First-principles data

At the PBEsol level, AlB₄P₄Sb (I4̄) shows a hole effective mass (harmonic mean over directions) of 0.390 m₀, a G_VRH of 103.3 GPa, a Hill-averaged Young's modulus of 246.3 GPa, an elastic stiffness constant C11 of 251.8 GPa and an elastic stiffness constant C12 of 62.12 GPa.
At the LAK level, In₂Ga₃AlP₆ (P4̄m2) shows a hole effective mass (harmonic mean over directions) of 0.295 m₀.